Calculated properties

crystal	symmetry	system	theory	remark	formation energy [eV per atom]
ordered Sc₀.₆Ga₀.₄N	I4/mmm	-	MACE-MPA-0 (machine-learned potential)	-	-1.16
SrCaSn₂O₆ (strontium calcium tin oxide)	Pmma	Pmma order with 33% unlike pairs	r2SCAN+D3(BJ)	doubtful: it includes the strain energy of another functional's geometry	-2.59
TaCoNi2Al2	Amm2	-	r2SCAN	doubtful: it includes the strain energy of another functional's geometry	-0.40
WMoSe₂Te₂	P6̄m2	-	LDA	doubtful: it includes the strain energy of another functional's geometry	-0.35
HfZrTiN₃ (hafnium zirconium titanium nitride)	C2/m	-	TPSS	doubtful: it includes the strain energy of another functional's geometry	-1.75
Zr₂Au₂In intermetallic	P4/mbm	-	MACE-MPA-0 (machine-learned potential)	-	-0.48
SrSnSb (strontium tin antimonide)	R3	-	PBEsol	-	-0.46
CaAl₂HfO₆ (calcium aluminum hafnium oxide)	R32	-	MACE-MPA-0 (machine-learned potential)	-	-3.21
Hf₃N₂S₃	P6̄2m	-	PBEsol	-	-0.80
PbCaZr₂O₆ (lead calcium zirconium oxide)	P4/mmm	-	PBE	-	-2.81
HfZrSi₂O₈	I4̄m2	-	PBE	-	-3.18
Zn₃Sn₅O₈ (zinc tin oxide)	P4mm	-	MACE-MPA-0+D3(BJ) (machine-learned potential)	-	-1.36
PbSn₃Ge₄ (lead tin germanide)	Amm2	-	LAK	-	0.08
Ga₅PAs₂Sb₂	R3m	-	PET-MAD-S 1.6 (machine-learned potential)	-	-0.33
KInTe₂ (potassium indium telluride)	I4/mcm	-	PET-MAD-S 1.6 (machine-learned potential)	-	-0.92
ordered Zn₀.₂₅Hg₀.₇₅Te	P4̄3m	-	PBEsol	-	-0.22
InSb2AlN4	P-4m2	-	LDA	-	0.09
ordered Hf₀.₅Zr₀.₅O₂	R3̄m	-	r2SCAN	-	-3.80
MgCd₂SSe₂	Imm2	-	PET-OMAD-S (machine-learned potential)	-	-0.82
TaW₂MoS₈ (tantalum tungsten molybdenum sulfide)	P3m1	-	TPSS	doubtful: it includes the strain energy of another functional's geometry	-0.85
ordered Hf₀.₂₅Ti₀.₇₅Se₂	Cm	-	PBEsol	-	-0.99
Rb2PbCdF6	P4/mmm	-	PBEsol	-	-2.41
MnFeCo3Ni3	P4mm	-	PET-OMat-S (machine-learned potential)	-	-0.03
VTeClBr	Imm2	-	rSCAN	doubtful: it includes the strain energy of another functional's geometry	-0.92